First-principles data

Within r2SCAN+rVV10//rev-vdW-DF2, the reaction 1/2 [Al(N(CH3)2)3]2(g) + 1/4 [CuCl]4(g) → Cu(s) + Al(N(CH3)2)2Cl(g) + CH3NCH2(g) + 1/2 H2(g) (remark: this method missed its lab check, putting depositions too far uphill) is found to have an electronic reaction energy of 1.24 eV, a reaction free energy with each gas at 1 bar (200 °C) of -0.35 eV, a reaction free energy with each gas at 1 bar (300 °C) of -0.63 eV and a reaction free energy with each gas at 1 bar (400 °C) of -0.92 eV.

tungsten growth via WBr5(gas) + 5/3 (CH3)2NNH2(gas) → W(solid) + 5/3 CH3NCH2(gas) + 5/6 N2(gas) + 5 HBr(gas) was studied in RPBE//rev-vdW-DF2 (remark: this method missed its lab check, putting depositions too far uphill), where its electronic reaction energy equals 1.11 eV, its reaction free energy with each gas at 1 bar (200 °C) equals -2.90 eV, its reaction free energy with each gas at 1 bar (300 °C) equals -3.58 eV and its reaction free energy with each gas at 1 bar (400 °C) equals -4.26 eV.